Calculated properties

crystal; space group; method; 400–700 nm absorption cross section per volume of a sphere in water in the small-particle limit [μm²/μm³]; 700–1350 nm absorption cross section per volume of a sphere in water in the small-particle limit [μm²/μm³]
CaBe2Ge2-type TbIr2Si2; -; r²SCAN; 18; 6.6
La2PdIn; P4/mmm, no. 123; r²SCAN; 20; 5.4
CuInTiTe3; P21/m; r2SCAN+rVV10; 13; 3.4
Sc4Pt5Cu; P4/mmm, no. 123; r²SCAN; 21; 7.1
Y2Au3Si; Fmmm, no. 69; r²SCAN; 27; 5.8
CaMo2Si2C; P4/mmm, no. 123; r²SCAN; 15; 4.2
Sc5Au4In; P4/mmm; r²SCAN; 22; 9.5
Pd8Al2S; C2/m; r²SCAN; 17; 5.9
Sc5MgAu4; P4/mmm, no. 123; r²SCAN; 27; 8.8
RuIrPd; P3m1; r²SCAN; 7.2; 1.8
Ca2Ir3PdGa4; P-4m2, no. 115; r²SCAN; 18; 4.9
YAu2Zn; Pnma; r²SCAN; 21; 4.9